Computed values

LDA predicts that a (001) slab of rutile MgF2 (space group P4_2/mnm) (7.5 Å slab) has a surface energy of 1.29 J/m².
PET-MAD-S 1.6 (machine-learned potential) predicts that a (11-20) slab of InBP2 (space group R3m) (3.7 Å slab) has a surface energy of 0.24 J/m².
LDA gives a (100) slab of Ti2SiGe (space group C2/m) (8.7 Å slab) (remark: doubtful: it includes the strain energy of another functional's geometry) a surface energy of 1.38 J/m².
PET-OMat-S (machine-learned potential) gives a (11-20) slab of TaSiC2 (space group P3m1) (4.8 Å slab) a surface energy of 1.84 J/m².